Ag$_{3}$SnSe$_{3}$ (space group R$\bar{3}$), neutral silver-on-tin antisite (Ag$_{Sn}$), relative to the pure elements, supercell of 28 atoms / r2SCAN meta-GGA / ΔE$_{f}$ 0.69 eV
Cr$_{3}$GaHfSe$_{8}$ (space group R3m), neutral chromium monovacancy (V$_{Cr}$), relative to the pure elements, supercell of 26 atoms / r2SCAN meta-GGA / ΔE$_{f}$ 4.07 eV
TiTaNb$_{3}$ (space group P$\bar{1}$), neutral titanium monovacancy (V$_{Ti}$), relative to the pure elements, supercell of 30 atoms / PET-OMAD-S (machine-learned potential) / ΔE$_{f}$ 2.58 eV
MoNi$_{3}$ (space group Pm$\bar{3}$n), neutral molybdenum monovacancy (V$_{Mo}$), Ni-rich limit, 32-atom supercell / DFT (PBEsol) (remark: doubtful) / ΔE$_{f}$ 2.70 eV
FeNiAs (space group P31m), neutral interstitial hydrogen atom (H$_{i}$), relative to the pure elements, supercell of 27 atoms / r2SCAN meta-GGA (remark: not the ground state) / ΔE$_{f}$ 0.72 eV
Ba$_{2}$ZnSi$_{3}$ (space group Fmmm), neutral barium monovacancy (V$_{Ba}$) (next to 8 Si and 4 Zn), relative to the pure elements, supercell of 24 atoms / r2SCAN+SOC / ΔE$_{f}$ 2.43 eV
Ga$_{6}$Ge$_{5}$ (space group R$\bar{3}$c), neutral germanium-on-gallium antisite (Ge$_{Ga}$), Ga-rich limit, 44-atom supercell / DFT-LDA (remark: doubtful: it includes the strain energy of another functional's geometry) / ΔE$_{f}$ 0.45 eV
Zr$_{2}$Ge (space group P31m), neutral germanium monovacancy (V$_{Ge}$) (site 1 of 2), Ge-rich limit, 27-atom supercell / optB88-vdW (remark: doubtful: it includes the strain energy of another functional's geometry) / ΔE$_{f}$ 2.94 eV
YRh$_{4}$Ga$_{2}$Al (space group R$\bar{3}$m), neutral yttrium monovacancy (V$_{Y}$), relative to the pure elements, supercell of 32 atoms / HSE06 hybrid DFT (remark: doubtful: it includes the strain energy of another functional's geometry) / ΔE$_{f}$ 3.35 eV
IrZnGa$_{4}$ (space group I4/mcm), neutral zinc-on-gallium antisite (Zn$_{Ga}$), relative to the pure elements, supercell of 24 atoms / vdW-DF (remark: doubtful: it includes the strain energy of another functional's geometry) / ΔE$_{f}$ -0.08 eV
LaAgGeTe$_{3}$ (space group P2$_{1}$/m), neutral germanium-on-tellurium antisite (Ge$_{Te}$) (next to 1 Ag, 2 Ge and 3 La), relative to the pure elements, supercell of 24 atoms / WC (remark: doubtful: it includes the strain energy of another functional's geometry) / ΔE$_{f}$ 2.40 eV
Nb$_{4}$AlC$_{2}$As (space group P$\bar{6}$m2), neutral arsenic monovacancy (V$_{As}$), relative to the pure elements, supercell of 32 atoms / DFT (PBEsol) / ΔE$_{f}$ 2.31 eV
Cs$_{2}$Y$_{2}$S$_{3}$Te (space group P3m1), neutral cesium interstitial (Cs$_{i}$), relative to the pure elements, supercell of 32 atoms / SG4 / ΔE$_{f}$ 3.01 eV
Sr3Fe2SnO9 (space group P-3), neutral Sn-on-Fe antisite, 45-atom cell, from the pure elements / DFT (PBEsol) / ΔE$_{f}$ -0.69 eV
HfFe6Ga6 (space group Immm), neutral Ga vacancy (site 1 of 3), 26-atom cell, from the pure elements / HSE06 hybrid DFT (remark: doubtful: it includes the strain energy of another functional's geometry) / ΔE$_{f}$ 2.04 eV
BaMgAsH (space group P4/nmm), neutral hydrogen interstitial (H$_{i}$), relative to the pure elements, supercell of 32 atoms / r2SCAN+D3(BJ) (remark: doubtful: it includes the strain energy of another functional's geometry) / ΔE$_{f}$ 1.29 eV
Ti$_{5}$Cu$_{3}$ (space group P4/mmm), neutral titanium-on-copper antisite (Ti$_{Cu}$) (site 2 of 2), Cu-rich limit, 32-atom supercell / HSE06 hybrid DFT (remark: doubtful: it includes the strain energy of another functional's geometry) / ΔE$_{f}$ 0.87 eV
V$_{5}$Al$_{2}$C$_{3}$ (space group R$\bar{3}$m), neutral aluminum monovacancy (v$_{Al}$), relative to the pure elements, supercell of 40 atoms / PET-OMAD-S (machine-learned potential) / ΔE$_{f}$ 2.66 eV
Pd3Au4Bi (space group I4/mmm), neutral Bi vacancy, 32-atom cell, from the pure elements / MACE-MPA-0 (machine-learned potential) / ΔE$_{f}$ 1.12 eV
TaNbMo$_{2}$C$_{3}$ (space group R3m), neutral molybdenum monovacancy (V$_{Mo}$) (3-fold site), relative to the pure elements, supercell of 28 atoms / r2SCAN meta-GGA / ΔE$_{f}$ 1.90 eV
NbWMo2Se8 (space group Cm), neutral W-on-Mo antisite (site 2 of 2), 24-atom cell, from the pure elements / MACE-MPA-0 (machine-learned potential) (remark: doubtful: it includes the strain energy of another functional's geometry) / ΔE$_{f}$ 0.33 eV
In$_{7}$NP$_{3}$As$_{3}$ (space group Imm2), neutral arsenic-on-phosphorus antisite (As$_{P}$) (site 1 of 3), relative to the pure elements, supercell of 28 atoms / HSE06 hybrid DFT (remark: doubtful: it includes the strain energy of another functional's geometry) / ΔE$_{f}$ -0.02 eV
SrNb$_{6}$Sn$_{6}$ (space group P6/mmm), neutral tin monovacancy (V$_{Sn}$) (site 1 of 3), relative to the pure elements, supercell of 26 atoms / r2SCAN-L (remark: doubtful: it includes the strain energy of another functional's geometry) / ΔE$_{f}$ 3.49 eV
Ru2CoNi2Al3 (space group R3m), neutral Ni-on-Co antisite, 32-atom cell, from the pure elements / DFT (PBEsol) / ΔE$_{f}$ -0.27 eV
SnGe9Si6 (space group R3m), neutral Ge vacancy (site 2 of 9), 48-atom cell, from the pure elements / HSE06 hybrid DFT (remark: doubtful: it includes the strain energy of another functional's geometry) / ΔE$_{f}$ 3.46 eV
V4Cr3Ru (space group Pmmm), neutral O interstitial, 32-atom cell, from the pure elements / rMS-RPBEl (remark: doubtful: it includes the strain energy of another functional's geometry) / ΔE$_{f}$ -1.79 eV
RbLaMo$_{2}$O$_{8}$ (space group P4/nnc), neutral oxygen monovacancy (V$_{O}$), relative to the pure elements, supercell of 24 atoms / AM05 (remark: doubtful: it includes the strain energy of another functional's geometry) / ΔE$_{f}$ 5.07 eV
Y$_{6}$PdBi$_{2}$ (space group P31m), neutral bismuth interstitial (Bi$_{i}$), relative to the pure elements, supercell of 27 atoms / r2SCAN+rVV10+SOC (remark: doubtful: it includes the strain energy of another functional's geometry) / ΔE$_{f}$ -0.28 eV
Mg$_{5}$In$_{2}$Ga (space group C2/m), neutral magnesium monovacancy (V$_{Mg}$) (next to 4 Ga and 8 Mg), relative to the pure elements, supercell of 32 atoms / r2SCAN meta-GGA (remark: doubtful) / ΔE$_{f}$ 0.42 eV
HfAg3S4 (space group P-43m), neutral Hf vacancy, 32-atom cell, from the pure elements / vdW-DF2 (remark: doubtful: it includes the strain energy of another functional's geometry) / ΔE$_{f}$ 6.35 eV
RbMgH$_{2}$F (space group P4/mmm), neutral magnesium interstitial (Mg$_{i}$), relative to the pure elements, supercell of 40 atoms / AM05 (remark: doubtful: it includes the strain energy of another functional's geometry) / ΔE$_{f}$ 5.24 eV
Cd$_{7}$ZnS$_{7}$Te (space group R3m), neutral sulfur interstitial (S$_{i}$), relative to the pure elements, supercell of 48 atoms / PBEsol+D3 (remark: doubtful: it includes the strain energy of another functional's geometry) / ΔE$_{f}$ 0.12 eV